We ran PBE with spin-orbit coupling in second variation on LaMnOsO6 (P312) and found that its magnetocrystalline anisotropy energy density K calculated with PBE is 30.12 MJ/m³, its GGA-PBE anisotropy energy E_MAE per magnetic atom is 10.99 meV and its GGA-PBE orbital moment μL of the atom with the largest local moment is -0.018 μB.